Simulation summary

Task: estimate the MACE-MPA-0 (machine-learned potential) result for Ta3NbO10 [Pm] (remark: doubtful: it relaxed to a cell whose proportions differ from the given one's by over 8%).
Answer: bulk modulus 39 GPa

Q: What does PBE give for CuGaSeTe [Cc]?
A: The atomic volume is 25.4 Å^3/atom.

Q: What does PET-OMat-S (machine-learned potential) give for the (11-20) facet of InAl2Sb3 [P3m1] (6.7 Å film)?
A: The surface energy per unit area is 0.46 J m-2.

Task: estimate the PBE result for CsScBr2Cl [P4/mmm].
Answer: atomic volume 31.2 Å^3/atom

Task: estimate the PBE result for nickel incorporated on the iron sublattice in KFeTe2 [C2/c] (under +3% of biaxial strain in the (010) plane, 1 in 8).
Answer: total spin magnetic moment of the cell 2 μ_B and largest local magnetic moment (spin contribution) 2.952 μ_B

Task: estimate the PBE result for a two-dimensional crystal of In4Te2SeS.
Answer: conduction band minimum below the vacuum level 4.39 eV

Q: What does HSEsol give for a two-dimensional crystal of Sb2S3 [R-3m] (3 layers)?
A: The computed Eg is 0.70 eV.
Experimentally, bulk Sb2S3 (Pnma) has a band gap of 1.62 eV.

Q: What does PBEsol give for a neutral oxygen vacancy defect (next to 2 Ge and 1 W) in WGe2SiO8 [Immm] (24-atom cell)?
A: The electronic density of states near the Fermi level (within about 0.4 eV) is 0.243 states/eV per atom.

Q: What does PBEsol give for the (001) facet of LiNbO3 [C2/c] (9.8 Å film)?
A: The surface energy per unit area is 2.27 J m-2.

Task: estimate the LDA result for a neutral indium vacancy defect (next to 1 Ga and 3 Se) in In4Ga4S3Se5 [Pm] (32-atom cell) (remark: doubtful).
Answer: total spin magnetic moment of the cell 0.379 μ_B and largest local magnetic moment (spin contribution) 0.059 μ_B

Task: estimate the PBE result for Pt [Fm-3m].
Answer: electronic density of states near the Fermi level (within about 0.2 eV) 1.891 states/eV per atom and avg. Fermi velocity vF 4.007 10⁵ m/s

Q: What does PBEsol give for GePbSi2C3Sn [Cm]?
A: The electronic density of states near the Fermi level (within about 0.4 eV) is 0.109 states/eV per atom and the excess enthalpy over a mechanical mixture of Cm GeSi3C3Sn and Cm GePb3C3Sn is 52.00 meV/atom.

Q: What does HSE06@PBE give for CsSbF6 [R-3]?
A: The computed lowest direct bandgap is 7.380 eV.

Q: What does TPSS give for the (010) facet of Cd3S2Se [Imm2] (6.3 Å film) (remark: doubtful: it includes the strain energy of another functional's geometry)?
A: The surface energy per unit area is 0.36 J m-2.

Q: What does PBE give for AlIn3P4 [P-43m]?
A: The atomic volume is 24.8 Å^3/atom.

Q: What does PBE give for the (001) surface of MgSiO3 [C2/m] (16.7 Å film)?
A: The IP is 6.03 eV.